Calculated properties

## Y2MnB6 (space group Pbam)
r2SCAN results
nearest neighbours (B–B): 1.72 Å
nearest neighbours (Mn–B): 2.31 Å
nearest neighbours (Y–B): 2.57 Å

## lithium silver tin selenide (LiAgSn2Se4) (space group No. 42)
r2SCAN+rVV10 results
nearest neighbours (Li–Se): 2.54 Å
nearest neighbours (Ag–Se): 2.66 Å
nearest neighbours (Sn–Se): 2.66 Å

## YPd3O6 (space group Cmmm)
r2SCAN results
nearest neighbours (Pd–O): 1.97 Å
nearest neighbours (Y–O): 2.29 Å

## Cs3SmSb2O6 (space group P-3m1)
r2SCAN results
nearest neighbours (Sb–O): 1.94 Å
nearest neighbours (Sm–O): 2.35 Å
nearest neighbours (Cs–O): 3.16 Å

## intermetallic SrAu8Bi3 (space group No. 156)
r2SCAN results
nearest neighbours (Au–Au): 2.82 Å
nearest neighbours (Au–Bi): 3.12 Å
nearest neighbours (Sr–Au): 3.31 Å

## intermetallic Rh2SnBi (space group No. 187)
r2SCAN results
nearest neighbours (Rh–Sn): 2.71 Å
nearest neighbours (Rh–Bi): 2.74 Å

## cobalt platinum telluride (CoPt3Te8) (space group No. 12)
r2SCAN+rVV10 results
nearest neighbours (Co–Te): 2.57 Å
nearest neighbours (Pt–Te): 2.67 Å

## intermetallic TaW7 (space group No. 166)
r2SCAN results
nearest neighbours (W–W): 2.73 Å
nearest neighbours (Ta–W): 2.76 Å

## orthorhombic CrI2
r2SCAN+U+rVV10 results
nearest neighbours (Cr–I): 2.76 Å

## cerium iridium hydride (CeIrH6) (space group No. 166)
r2SCAN results
nearest neighbours (Ir–H): 1.65 Å
nearest neighbours (Ce–H): 2.55 Å

## rubidium potassium thallium bromide (RbK3Tl4Br8) (space group No. 166)
r2SCAN+rVV10 results
nearest neighbours (K–Br): 3.28 Å
nearest neighbours (Tl–Br): 3.28 Å
nearest neighbours (Rb–Br): 3.34 Å

## rubidium plutonium chloride (Rb3PuCl6) (space group No. 14)
r2SCAN+U results
nearest neighbours (Pu–Cl): 2.72 Å
nearest neighbours (Rb–Cl): 3.19 Å

## calcium tantalum boride (CaTaB4) (space group No. 191)
r2SCAN results
nearest neighbours (B–B): 1.79 Å
nearest neighbours (Ta–B): 2.44 Å
nearest neighbours (Ca–B): 2.74 Å

## intermetallic V2Ni5Pt5 (space group No. 12)
r2SCAN results
nearest neighbours (Ni–Ni): 2.54 Å
nearest neighbours (V–Ni): 2.54 Å
nearest neighbours (Ni–Pt): 2.56 Å

## sodium palladium chromium oxide (Na2PdCr2O8) (space group No. 2)
r2SCAN results
nearest neighbours (Cr–O): 1.61 Å
nearest neighbours (Pd–O): 1.97 Å
nearest neighbours (Na–O): 2.35 Å

## magnesium nickel ruthenium carbide (MgNi2RuC) (space group No. 123)
r2SCAN results
nearest neighbours (Ni–C): 1.90 Å
nearest neighbours (Ru–C): 1.99 Å
nearest neighbours (Mg–Ru): 2.69 Å

## intermetallic Ni4Pd2Pt (space group No. 65)
r2SCAN results
nearest neighbours (Ni–Ni): 2.42 Å
nearest neighbours (Ni–Pd): 2.60 Å
nearest neighbours (Ni–Pt): 2.63 Å

## lithium calcium cobalt hydride (LiCaCoH6) (space group No. 216)
r2SCAN results
nearest neighbours (Co–H): 1.53 Å
nearest neighbours (Ca–H): 2.39 Å
nearest neighbours (Li–H): 2.39 Å

## HfCo4Ir (space group F-43m)
r2SCAN results
nearest neighbours (Co–Co): 2.38 Å
nearest neighbours (Co–Ir): 2.79 Å
nearest neighbours (Hf–Co): 2.79 Å

## D03 LaMg3
r2SCAN results
nearest neighbours (La–Mg): 3.25 Å
nearest neighbours (Mg–Mg): 3.25 Å

## scandium cobalt rhodium carbide (ScCoRh2C) (space group No. 123)
r2SCAN results
nearest neighbours (Co–C): 1.89 Å
nearest neighbours (Rh–C): 2.04 Å
nearest neighbours (Sc–Rh): 2.79 Å

## intermetallic Y2Rh2Al (space group No. 15)
r2SCAN results
nearest neighbours (Rh–Al): 2.51 Å
nearest neighbours (Y–Rh): 2.89 Å

## Cu2Au3Zn2 (space group C2/m)
r2SCAN results
nearest neighbours (Cu–Cu): 2.54 Å
nearest neighbours (Cu–Zn): 2.56 Å
nearest neighbours (Cu–Au): 2.62 Å

## intermetallic BaNiZn2 (space group No. 63)
r2SCAN results
nearest neighbours (Ni–Zn): 2.47 Å
nearest neighbours (Ba–Ni): 3.02 Å